First-principles data

| formula | case | theory | remark | classical activation energy for electron capture at charge -1, from the CC diagram [eV] | activation barrier for capture of an electron at charge -1, Marcus model [eV] |
|---|---|---|---|---|---|
| m-hafnia | oxygen self-interstitial, net spin 1 μB at charge -1 and 0 μB at charge -2 | HISS | one charge is never the lowest (negative U); such barriers missed their lab check, and real ones can be far lower | 0.41 | 0.56 |